1. trigonal HfTaAuN (space group P-3m1), (0001) surface plane: DFT-r2SCAN adsorption energy of whole H2O in r2SCAN -0.30 eV
2. tetragonal Ta3Zn (space group P4/nmm), (001) surface plane: DFT-r2SCAN adsorption energy of whole H2O in r2SCAN -0.52 eV
3. orthorhombic CoNi9 (space group Cmc2_1), (010) surface plane: DFT-r2SCAN adsorption energy of whole H2O in r2SCAN -0.53 eV
4. Ta2OsHg (space group P4/nmm), (001) surface: DFT-r2SCAN adsorption energy of whole H2O in r2SCAN -0.22 eV